Computed values

harmonic transition-state theory on rev-vdW-DF2 gives the breakdown of surface-bound Al(CH₃)₂Cl to adsorbed Al(CH₃)Cl and CH₃ fragments on Al-terminated θ-CuAl₂(001) already covered by 2.2 × 10¹⁴ acac ligands/cm² (1.83 nm² cell, acac: acetylacetonate) (remark: this method missed its lab check on clean surfaces' barriers; the surface itself rearranges; the layer has a lower arrangement that the search missed; may be too fast, as any rise to the separated fragments isn't counted) a 200 °C forward rate constant, log10(k/s⁻¹) of 3.4, a 300 °C forward rate constant, log10(k/s⁻¹) of 4.9 and a 400 °C forward rate constant, log10(k/s⁻¹) of 6.0.